Calculated properties

ordered Mg0.75Cd0.25Te (P-4m2) was studied in AMSET (r2SCAN's bands fitted to HSE06's, with spin-orbit coupling), where its AMSET-calculated electron mobility μ_e at 300 K equals 243 cm²/Vs, its (S²σ)_max (n-type, T = 300 K, AMSET) equals 5.3 μW/(cm K²), its S (AMSET, n_e = 10¹⁹ cm⁻³, T = 300 K) equals -116 uV/K, its ZT at optimal n-type doping (T = 300 K, assumed κ_L) equals 0.14, its AMSET electron mobility along the second-best axis at 300 K equals 248 cm²/Vs and its electron POP scattering rate at 300 K (undoped crystal) equals 38.3 per ps. hexagonal lithium peroxide (P63/mmc) was studied in AMSET without the carriers' screening of phonons (r2SCAN's bands fitted to HSE06's, with spin-orbit coupling), where its AMSET-calculated electron mobility μ_e at 300 K equals 26 cm²/Vs, its (S²σ)_max (n-type, T = 300 K, AMSET) equals 2.0 μW/(cm K²), its S (AMSET, n_e = 10¹⁹ cm⁻³, T = 300 K) equals -281 uV/K, its ZT at optimal n-type doping (T = 300 K, assumed κ_L) equals 0.06, its AMSET electron mobility along the second-best axis at 300 K equals 9 cm²/Vs and its electron POP scattering rate at 300 K (undoped crystal) equals 68.5 per ps.